ordered W0.25Mo0.75 in P2/m, (001) plane strained biaxially by +3% by DFT (PBE) → N(E) within ~0.2 eV of EF 0.587 states/eV per atom
CaMg5SnGeO2 in Amm2 by DFT-LDA → N(E) within ~0.2 eV of EF 0.114 states/eV per atom
L12 LaSn3 in Pm-3m by DFT-LDA (remark: doubtful) → N(E) within ~0.2 eV of EF 0.635 states/eV per atom, mean Fermi velocity ⟨vF⟩ 5.764 10⁵ m/s
W in Im-3m by DFT (PBE) → N(E) within ~0.2 eV of EF 0.449 states/eV per atom, mean Fermi velocity ⟨vF⟩ 7.865 10⁵ m/s
ordered W0.5Mo0.5N in P3m1, +0.5% uniaxial deformation along [11-20] by DFT (PBE) → N(E) within ~0.2 eV of EF 0.678 states/eV per atom, strain energy 0.202 meV atom⁻¹, uniaxial stress (+ tensile, − compressive) 1.097 GPa
ZrNiSi2 in P4/mmm by DFT (PBE) → N(E) within ~0.2 eV of EF 0.492 states/eV per atom, mean Fermi velocity ⟨vF⟩ 4.720 10⁵ m/s
delta2-MoN, under 10 GPa pressure by PW91 → N(E) within ~0.2 eV of EF 0.475 states/eV per atom, mean Fermi velocity ⟨vF⟩ 6.844 10⁵ m/s
PtCuAsS2 in Cmc2_1, +2.4% uniaxial deformation along [010] by r2SCAN meta-GGA (remark: doubtful) → N(E) within ~0.2 eV of EF 0.077 states/eV per atom
MnRu3Pt2Pd2 in Pmmm by LAK (remark: not the ground state; doubtful) → N(E) within ~0.2 eV of EF 0.903 states/eV per atom, spin polarization around the Fermi energy 41.85 %, highest spin magnetic moment among all atomic sites 3.535 Bohr magnetons
ZrNi5 in F-43m by DFT (PBE) → N(E) within ~0.2 eV of EF 1.102 states/eV per atom
Ga2NP in P3m1 by DFT-LDA → N(E) within ~0.2 eV of EF 0.088 states/eV per atom
BaSrRu2O6 in Amm2, +1% uniaxial strain along [001], other dimensions held by DFT (PBEsol) → N(E) within ~0.2 eV of EF 0.655 states/eV per atom, strain energy 0.734 meV atom⁻¹, uniaxial stress (+ tensile, − compressive) 2.181 GPa
Ce2GaSb4As in I4mm, under biaxial strain of -3.6% in the (001) plane, other dimensions fixed by r2SCAN meta-GGA (remark: doubtful) → N(E) within ~0.2 eV of EF 0.823 states/eV per atom
CaTaNb2O6 in Amm2 by MS2 (remark: doubtful) → N(E) within ~0.2 eV of EF 0.289 states/eV per atom
FeSi in Pm-3m by DFT (PBEsol) (remark: doubtful) → N(E) within ~0.2 eV of EF 0.213 states/eV per atom, mean Fermi velocity ⟨vF⟩ 2.307 10⁵ m/s, E − E(P213) 15.34 meV atom⁻¹
NiCu3Al3 in Cm by DFT-LDA → N(E) within ~0.2 eV of EF 0.238 states/eV per atom
Co2AgPd in P2/m, +0.5% uniaxial deformation along [001] by DFT (PBEsol) → N(E) within ~0.2 eV of EF 1.199 states/eV per atom, mean Fermi velocity ⟨vF⟩ 2.754 10⁵ m/s, spin polarization around the Fermi energy -74.82 %, highest spin magnetic moment among all atomic sites 1.812 Bohr magnetons, strain energy 0.176 meV atom⁻¹, uniaxial stress (+ tensile, − compressive) 0.978 GPa
Co in Cmcm by DFT (PBE) → N(E) within ~0.2 eV of EF 1.060 states/eV per atom, mean Fermi velocity ⟨vF⟩ 3.046 10⁵ m/s, spin polarization around the Fermi energy -63.11 %, highest spin magnetic moment among all atomic sites 1.675 Bohr magnetons; vs lab value: Co (phase not stated): ordered moment 1.71 μB (for Co, net of 3d and 4s parts, neutron diffraction)
In2CO in P4/mmm by MS2 (remark: doubtful) → N(E) within ~0.2 eV of EF 0.147 states/eV per atom
In2Ga2N3Sb in P1 by DFT (PBE) → N(E) within ~0.2 eV of EF 0.212 states/eV per atom
TaSbS5 in I4mm by optB86b-vdW → N(E) within ~0.2 eV of EF 0.436 states/eV per atom
ZnAl in Cmmm by DFT (PBEsol) → N(E) within ~0.2 eV of EF 0.368 states/eV per atom, mean Fermi velocity ⟨vF⟩ 13.47 10⁵ m/s
Y2Ru3Ni in R-3m by RPBE → N(E) within ~0.2 eV of EF 0.714 states/eV per atom
Fe in Fm-3m by DFT (PBEsol) (remark: doubtful) → N(E) within ~0.2 eV of EF 1.603 states/eV per atom, mean Fermi velocity ⟨vF⟩ 3.768 10⁵ m/s, GH 194.1 GPa, polycrystalline Young's modulus (Hill) 483.4 GPa, C11 470.4 GPa, C12 238.8 GPa; vs lab value: Fe (Im-3m): shear modulus 82 GPa (polycrystal, electrolytic); Fe (bcc, Im-3m): Young's modulus 211.4 GPa